First-principles data

formula  space group  system  theory  remark  result
Sc2SnTe4  R-3m  (0001) surface  r2SCAN+rVV10  -  γ<sub>surf</sub> 0.14 J/m²
rucklidgeite (PbBi2Te4)  R-3m  -  r2SCAN+rVV10  -  V/N 34.6 Å3/atom
BaNb<sub>7</sub>O<sub>9</sub>  P4/mmm  -  r2SCAN, intrinsic part, bands filled at 300 K  -  σ<sub>SH</sub> (r2SCAN, spin ∥ spin current) 17 ħ/e S/cm; spin Hall conductivity (r2SCAN) -44 ħ/e S/cm
MgAgAs(101) slab  Pnma  -  DFT (r2SCAN)  -  γ<sub>surf</sub> 0.66 J/m²
Zr4Ga2S  Pbam  -  DFT (r2SCAN)  -  formation energy from the elements -0.75 eV atom⁻¹
Ti<sub>2</sub>Mo<sub>2</sub>C<sub>3</sub>  R-3m  spin-orbit: if heavy  DFT (r2SCAN)  -  phonon-limited resistivity at 300 K along the most conductive direction (r2SCAN, with any spin-orbit correction) 25.89 uOhm cm; r2SCAN electrical resistivity anisotropy ratio (max/min, including any SOC correction) 1.62; phonon contribution to the resistivity at 77 K from Ziman's formula with the r2SCAN functional and any spin-orbit coupling (SOC) correction 2.77 uOhm cm; temperature coefficient of the phonon-limited resistivity at 300 K (r2SCAN, with any spin-orbit correction) 0.442 % per K; Drude momentum relaxation time of electrons at 300 K in r2SCAN, with any spin-orbit coupling correction included 7.1 fs; r2SCAN plasma energy including any spin-orbit correction 4.81 eV
Dy<sub>3</sub>CuSiS<sub>7</sub>  P6<sub>3</sub>  -  r2SCAN+rVV10  4f moments left out  net magnetization 0.00 μ_B/atom
HfMoN<sub>2</sub>  Pnma  -  DFT (r2SCAN)  -  κ-weighted median phonon MFP (r2SCAN, BTE, 300 K) 47.5 nm; Γ<sub>4ph</sub>/Γ<sub>total</sub> of heat-carrying phonons at 300 K (r2SCAN, BTE) 2.8 %
ReRu  P-6m2  -  DFT (r2SCAN)  -  ρ 16.95 g/cm^3; energy above the convex hull of competing phases 15 meV atom⁻¹; cohesive energy (E<sub>coh</sub>) 7.00 eV atom⁻¹; DOS at the Fermi level 0.71 per eV per atom
NiSi2  Fm-3m  -  isotropic Eliashberg theory in r2SCAN  -  T<sub>c</sub> (isotropic Migdal–Eliashberg) 0.0 K
LuMgAg  P-62m  -  DFT (r2SCAN)  -  ρ 7.64 g/cm^3; energy above the convex hull of competing phases -10 meV atom⁻¹; cohesive energy (E<sub>coh</sub>) 3.21 eV atom⁻¹; DOS at the Fermi level 0.71 per eV per atom
Pd<sub>8</sub>InTe<sub>2</sub>  P4mm  -  DFT (r2SCAN)  -  shear modulus μ 28 GPa; E 78 GPa
SnHgCu2Te2Se2  No. 5  temperature: 300  hybrid DFT (HSE06)  -  Γ<sub>4ph</sub>/Γ<sub>total</sub> of heat-carrying modes (300 K, BTE, HSE06) 21.7 %; phonon MFP at 50% of cumulative κ<sub>L</sub> at 300 K from the HSE06 Boltzmann transport equation 107.6 nm
RbAuS<sub>2</sub>  P4/mbm  -  G0W0@r2SCAN  -  offset of the lowest direct bandgap above the fundamental bandgap in one-shot GW before excitonic corrections 0.41 eV
perovskite ScCrO<sub>3</sub>  -  -  DFT (r2SCAN)  -  V/N 9.9 Å3/atom
Ti<sub>3</sub>InB(100) slab  Pm-3m  -  DFT (r2SCAN)  -  γ<sub>surf</sub> 1.99 J/m²
Er<sub>3</sub>Cu<sub>2</sub>Ga<sub>3</sub>  Cmcm  -  linear response in r2SCAN  -  λ<sub>e</sub>-ph 0.41
RbSn<sub>3</sub>As<sub>3</sub>  Pnma  -  strained cells' levels (r2SCAN, without spin-orbit coupling)  -  electron deformation potential 2.1 eV
LiGaTeS  Pna2<sub>1</sub>  -  r2SCAN+rVV10  -  V/N 24.2 Å3/atom
Cd8Se7S  F-43m  temperature: 300, carriers: electrons, doping: 19  DFT (r2SCAN)  -  P-wave modulus M as provided to AMSET 73 GPa
BaGa<sub>2</sub>SiSe<sub>6</sub>  P1  -  r2SCAN+rVV10  -  net magnetization 0.00 μ_B/atom
Ba<sub>2</sub>Sr<sub>3</sub>Bi<sub>3</sub>  P6<sub>3</sub>/mcm  -  DFT (r2SCAN)  -  formation energy from the elements -1.09 eV atom⁻¹
Sc<sub>4</sub>TaN<sub>5</sub>(010) slab  Immm  -  DFT (r2SCAN)  -  γ<sub>surf</sub> 1.44 J/m²
SrAlTaO<sub>5</sub>  C2/c  -  hybrid DFT (HSE06)  -  computed minimum vertical gap between the valence and conduction bands 5.63 eV
Ni<sub>3</sub>Sn<sub>7</sub>  Im-3m  -  DFT (PBEsol)  -  logarithmically averaged phonon energy ħω_log 9.3 meV; London penetration depth λ<sub>L</sub> in the clean limit 61 nm; clean-limit coherence length 201 nm; superconducting gap variation over the Fermi surface 23 %; λ⟨ω²⟩ 86 meV²
Suzuki-type Li<sub>6</sub>MgBr<sub>8</sub>(311) slab  Fm-3m  -  DFT (r2SCAN)  -  γ<sub>surf</sub> 0.26 J/m²
Hf<sub>3</sub>SiN<sub>2</sub>  P6<sub>3</sub>/mmc  spin-orbit: if heavy  the Boltzmann equation for a metal (on r2SCAN's electron-phonon coupling, with PBEsol's spin-orbit correction)  -  ρ<sub>ph</sub>(300 K) from r2SCAN with any SOC correction 36.64 uOhm cm; smallest principal value of the phonon-limited resistivity tensor at 300 K 36.62 uOhm cm; ρ<sub>max</sub>/ρ<sub>min</sub> over crystal directions 1.00; r2SCAN electron mean free path at 300 K, including any spin-orbit correction 4.7 nm; Drude momentum relaxation time of electrons at 300 K in r2SCAN, with any spin-orbit coupling correction included 7.4 fs; 300 K resistivity of 8-nm-wide square nanowires from r2SCAN, corrected for spin-orbit interaction where applicable 51.5 uOhm cm
ilmenite-type MgSnO3  R-3  temperature: 300, grain: 20, mass of: Mg, mass: 118.7  Boltzmann equation in the hybrid HSE06, with Mg's mass set to 118.7  -  coherence fraction κ<sub>C</sub>/κ<sub>L</sub> at 300 K (HSE06 phonon BTE, one element's mass changed) 2.31 %; Γ<sub>4ph</sub>/Γ<sub>total</sub> of heat-carrying modes (300 K, BTE, HSE06, modified mass for one element) 5.9 %; MFP above which phonons carry half of the heat at 300 K (HSE06 Boltzmann transport, mass of one element altered) 77.0 nm; lattice thermal conductivity along the a axis at 300 K from the Boltzmann transport equation using HSE06, with the mass of one element altered 10.71 W/m-K; lattice thermal conductivity along the b axis at 300 K from the Boltzmann transport equation in HSE06 with the atomic mass of one element changed 10.71 W/m-K; c-axis κ<sub>L</sub> at 300 K (HSE06, phonon BTE, one element's mass modified) 9.82 W/m-K
CaLa2Bi2  I4/mmm  -  r2SCAN, for the best-conducting or the mean polarisation  above a zero of ε1 at 0.85 eV that is too damped to count  energy ħω_pl of the lowest plasma resonance (highest-conductivity or mean polarisation) 11.91 eV
CaMgBi  Pnma  -  r2SCAN+rVV10  -  ρ 5.31 g/cm^3; energy above the convex hull of competing phases 135 meV atom⁻¹; cohesive energy (E<sub>coh</sub>) 2.81 eV atom⁻¹; DOS at the Fermi level 0.41 per eV per atom
CuMnVO4  Cmcm  -  DFT (r2SCAN)  -  bulk modulus K 123 GPa
Mn<sub>2</sub>ZnC  P6<sub>3</sub>/mmc  -  r2SCAN, with independent particles  -  optical constant k of the film at 365 nm 2.14; thin-film refractive index (n) at λ = 365 nm 2.51